First-principles data

Crystal  Space group  System  Functional  Remark  Result
SiF3–OSi(OH)3 + H3O⁺(aq) (Si–O acid hydrolysis, SiO2 cluster model)  -  etchant 1 mol dm⁻³, 1 additional explicit solvent water, associative mechanism  LC-ωPBE-D3(BJ)/SMD//B3LYP-D4  this method missed its lab check; with so few waters the separated reactants lie too high, so the etchant seems too reactive  ΔG(separated reactants → product complex) at 25 °C 57.2 kJ/mol
ferroelectric orthorhombic hafnium oxide  -  vacancy–La complex (VO–LaHf), charge 0, spin 1/2, on the O site with 3 Hf at a mean 2.10 Å, about C1 symmetry, nucleus: Hf with 7 O at 2.02 to 2.26 Å, 3.5 Å from the atom with the most spin  DD-PBE0 on HSE06 geometries  the electron may be partly the host's own  spin-up minus spin-down electron count in the atom's Voronoi cell 0.007 electrons
Ni on S's site in free-standing monolayer 1T-HfS2  -  -  HSE  such sites, shapes and spins missed their lab check  Bader partial charge on the Ni atom, cell charge +1 -0.17 e; N_↑ − N_↓ (q = 0) 0.0 μ_B; d_min(Ni–Hf) in charge state 0 2.58 Å; Bader partial charge on the Ni atom, cell charge 0 -0.71 e
H3PO4-mediated W–O bond scission in the WO3 model cluster WO2(OH)-OWO2OH in water  -  1 M etchant, 3 more waters treated explicitly, bond from the metal to the incoming group forms first  ωB97M-V/SMD//B3LYP-D4  this method missed its lab check; the metal has fewer neighbors than in many solids, so may react far more easily than its film; the metal may hold too few waters; ωB97M-V's barriers on metals are below measured ones; forms with a further bridge, which can be much lower, were left out  gas-phase electronic contribution to the activation free energy at 25 °C 160.8 kJ/mol; continuum solvation contribution to ΔG‡ at 25 °C -112.4 kJ/mol; ΔZPE term of the free-energy barrier ΔG‡ at 25 °C -1.4 kJ/mol; thermal enthalpy component of the free energy barrier at 25 °C -3.4 kJ/mol; entropy term (-TΔS) of the free energy barrier at 25 °C 6.5 kJ/mol
cubic rhodium aluminide (RhAl)  Pm-3m, #221  Re diffusion via vacancies, substitutional on the Rh site, paired with V_Rh  PBEsol on r²SCAN geometries  not checked against measurements  impurity–vacancy binding energy (positive if attractive) -0.07 eV
unmodified cobalt (0001)  -  ordered monolayer of the alcohol C10H5F17O (R-OH → RO* + ½ H2, R = 1H,1H,2H,2H-perfluorodecyl), molecular coverage 2.72 nm⁻², 1 per periodic cell  BEEF-vdW on rev-vdW-DF2 geometries  not checked against measurements; uncertain by about 0.2 μB  adsorption-induced change in the spin magnetic moment of the ferromagnetic slab 0.1 μB per molecule
4H-SiC  P63mc  P on Si's site next to vanadium (V, which isn't a vacancy) on Si's site, 4H polytype, charge 0, C1 symmetry, local vibrational mode: the only one, mostly of atoms other than the defect's P, in a phonon gap  HSE06 at r²SCAN's lattice  its lab check passed, but had no case like this  harmonic frequency ω 681 cm^-1
diamond cubic Si  Fd-3m  K on Si's site, neutral, 1 unpaired electron, K relaxed off the site, 1e20 defects/cm³  HSE06 (partly with r²SCAN force constants) + T-matrix and Boltzmann transport  the same calculation in r2SCAN missed its lab check; leaves out scattering by the defect's spin or reorientation; from a small supercell, whose images affect the defect strongly; rough, as an atom is too loosely held to be harmonic  average mass-only phonon-defect scattering rate at 1 THz 0.0041 ns⁻¹; average mass-only phonon-defect scattering rate at 1.5 THz 0.023 ns⁻¹; average mass-only phonon-defect scattering rate at 2 THz 0.082 ns⁻¹; average mass-only phonon-defect scattering rate at 3 THz 0.80 ns⁻¹; average mass-only phonon-defect scattering rate at 4 THz 5.7 ns⁻¹; average mass-only phonon-defect scattering rate at 6 THz 6.2 ns⁻¹